First-principles data

the protonolysis reaction GeH4(g) + CH3CH2OH(g) → GeH3OCH2CH3(g) + H2(g) was studied in r2SCAN-D4//ωB97X-D3(BJ), where its molar reaction enthalpy Δ_rH at T = 298 K equals -17.1 kJ/mol.
Within CCSD(T)//ωB97X-D3(BJ), the protonolysis reaction Hf(CH3O)4(g) + N2H4(g) → Hf(NH2NH)(CH3O)3(g) + CH3OH(g) (remark: the same calculation in ωB97M-V missed its lab check on transition metals' reaction enthalpies) is found to have a molar reaction enthalpy Δ_rH at T = 298 K of 39.9 kJ/mol.
the oxidative addition CoCl2(g) + HI(g) → CoHCl2I(g) was studied in ωB97M-V//ωB97X-D3(BJ) (remark: this method missed its lab check on transition metals' reaction enthalpies; spin-contaminated; a species has a lower, rearranged form), where its molar reaction enthalpy Δ_rH at T = 298 K equals 154.1 kJ/mol, its reaction Gibbs energy Δ_rG at 100 °C and 1 bar equals 195.5 kJ/mol, its reaction Gibbs energy Δ_rG at 200 °C and 1 bar equals 206.5 kJ/mol, its reaction Gibbs energy Δ_rG at 300 °C and 1 bar equals 217.4 kJ/mol and its reaction Gibbs energy Δ_rG at 400 °C and 1 bar equals 228.1 kJ/mol.
Within PBE0-D3(BJ)//ωB97X-D3(BJ), the gas-phase protolysis MoH(NH2)Cp2 + NH3 → Mo(NH2)2Cp2 + H2 (remark: the same calculation in ωB97M-V missed its lab check on transition metals' reaction enthalpies) is found to have a molar reaction enthalpy Δ_rH at T = 298 K of 63.2 kJ/mol.